cubic AlF3, Ge dopant on an Al site (Ge_Al), 1 out of 16 | TM | net spin moment of the cell: 1 μB | largest spin moment on one atom: 0.464 μB
Ga2Se6Zn3 [R3, rhombohedral], neutral Ga vacancy (V_Ga) (site 2 of 2), simulation box of 44 atoms | DSH (remark: doubtful) | net spin moment of the cell: 3 μB
Cd2SnSiO6 [R3], Al substituting for Sn, 1 in 4 | DD-RSH-CAM | net spin moment of the cell: 1 μB | largest spin moment on one atom: 0.205 μB
MgLaNO [Pca21], neutral Mg-on-La antisite, 32-atom cell | HSE06 (remark: doubtful) | net spin moment of the cell: 1 μB
MgPbSSe [P-6m2, hexagonal], Sb dopant on a S site (Sb_S) (next to 6 Mg), 1 out of 8 | HSE06 (remark: doubtful) | net spin moment of the cell: 0.500 μB | largest spin moment on one atom: 0.229 μB
Al3B5N5P3 [P1, triclinic], neutral P vacancy (V_P) (next to 4 B), simulation box of 32 atoms | LDA | net spin moment of the cell: 1 μB | largest spin moment on one atom: 0.528 μB
S5Ta3 [P1, triclinic], Cl dopant on a S site (Cl_S) (site 10 of 10), with 10% chlorine | r2SCAN+D3(BJ)-ATM | net spin moment of the cell: 1 μB | largest spin moment on one atom: 0.547 μB
double perovskite InO6SbSr2, neutral In-on-Sb antisite defect (In_Sb), simulation box of 40 atoms | optB88-vdW (remark: doubtful: the moment doesn't fit the electron count, so bands are partly filled on this k-mesh) | net spin moment of the cell: 1.812 μB | largest spin moment on one atom: 0.167 μB
Cs2TeOF4 [Cmcm], Bi substituting for Te, 1 in 4 | r2SCAN+D3(BJ)-ATM | net spin moment of the cell: 1 μB | largest spin moment on one atom: 0.886 μB
1T-Se2Ti, Re dopant on a Ti site (Re_Ti), with 11.1% rhenium | rVV10 (remark: doubtful) | net spin moment of the cell: 0.965 μB | largest spin moment on one atom: 0.566 μB
VPd3 [Pm-3m], Pt substituting for Pd, 1 in 24 | vdW-DF2 (remark: doubtful) | net spin moment of the cell: 10.23 μB
MgTe6Zn5 [P3m1, trigonal], Sb dopant on a Te site (Sb_Te) (site 5 of 6), 1 out of 18 | PBEsol+D3(BJ) (remark: doubtful) | net spin moment of the cell: 0.314 μB | largest spin moment on one atom: 0.042 μB